DFT results

SnZr₂ (Pnma), (001) facet, 18.2 Å thick film by LDA → calculated band gap 0.0 eV
Nb₆PdTa (I4/mmm), neutral Ta vacancy, supercell size: 32 atoms by BEEF-vdW → density of states within about 0.4 eV of the Fermi level 1.026 states/eV per atom
cubic barium zirconate, substitutional Li on the Zr site, 1 in every 8 substituted by HISS → calculated widest gap near the Fermi level 3.558 eV, calculated gap between filled and empty levels 0.060 eV, largest spin moment on one atom 0.485 μB [lab value: undoped BaZrO3 (cubic perovskite, Pm-3m): band gap = 5.3 eV]
AsRhTi (P6̄2m) by PET-OMAD-S (machine-learned potential) → bulk modulus 182 GPa
AlPd₂ (I4/mmm), (100) facet, 13.2 Å thick film by HSE06 → calculated band gap 0.0 eV
Ag₃Ga₃Mg (R3̄), neutral Mg vacancy, 28-atom supercell, elemental reference states by MACE-MPA-0 (machine-learned potential) → formation energy 0.7 eV
BaRhAg2In4 (R-3m) by PET-OMat-S (machine-learned potential) → elastic constant C44 23.23 GPa, Poisson's ratio (Hill average) 0.342, longitudinal speed of sound in a polycrystal 3.147 km/s, transverse speed of sound in a polycrystal 1.542 km/s, elastic Debye temperature 176.2 K
Sr5MgIn4 (P4/mmm), (110) surface, 8.6 Å film by HSE12s → calculated band gap 0.0 eV
wurtzite-stannite Cu2ZnGeS4 (Pmn21), Ir substituting for Ge, 1 in 4 by HSE06 → calculated widest gap near the Fermi level 0.666 eV, calculated gap between filled and empty levels 0.666 eV, net spin moment of the cell 1 μB, largest spin moment on one atom 0.403 μB [lab value: undoped Cu2ZnGeS4 (orthorhombic, Pmn21): band gap = 2.1 eV]
Hg₂PdZr (P4/mmm) by PBEsol → density of states within about 0.4 eV of the Fermi level 0.874 states/eV per atom
PdF2 (Pa-3), In substituting for Pd, 1 in 8 by optB88-vdW → density of states within about 0.4 eV of the Fermi level 0.702 states/eV per atom
AgInSe2 (R-3m), (11-20) surface, 3.9 Å film by r²SCAN → ionization potential 6.2 eV
CoCuNiTi (P4mm) by AM05 → net magnetic moment 0.0 μB per atom
Cs₃F₇Ge (P4/mbm), neutral Cs self-interstitial, supercell size: 44 atoms by optPBE-vdW → net spin moment of the cell 0.999 μB, largest spin moment on one atom 0.376 μB
Pd5Zn2Al (I4/mmm), (100) surface, 4.0 Å film by HSE06 → calculated band gap 0.0 eV
IrLa₂Pd (Fm3̄m), (110) facet, 7.6 Å thick film by r²SCAN → surface energy 0.9 J/m²
As₂B₂GaSb (Cm), neutral As vacancy, supercell size: 30 atoms by HSE06 (remark: doubtful: a label or description may not fit the structure that was computed) → density of states within about 0.4 eV of the Fermi level 0.132 states/eV per atom
OII-hafnium oxide, substitutional Gd on the Hf site, Gd doping level: 25% by r²SCAN → net spin moment of the cell 6 μB, largest spin moment on one atom 6.735 μB
CaMg₃ (P6₃/mmc), (0001) facet, 10.6 Å thick film by r2SCAN+D4 → work function 3.6 eV
Al₃TaTi₂ (Cmmm), neutral Ti vacancy, supercell size: 36 atoms by optPBE-vdW → density of states within about 0.4 eV of the Fermi level 0.731 states/eV per atom
GdO₄Pd₂ (I4₁/a) by HSE06 (remark: doubtful: the run may have ended in a false, metastable or unconverged electronic or spin state) → density of states within about 0.4 eV of the Fermi level 0.148 states/eV per atom, spin polarisation near the Fermi level 1.57 %
Mn₂SiW (Fm3̄m) by HISS (remark: doubtful) → density of states within about 0.2 eV of the Fermi level 0.034 states/eV per atom
AlTi₂ (P6̄2m) by PET-OMat-S (machine-learned potential) → volume 17 Å³ per atom
MgPb₄S₄Se (Imm2), (100) facet, 6.1 Å thick film by r²SCAN → work function 4.2 eV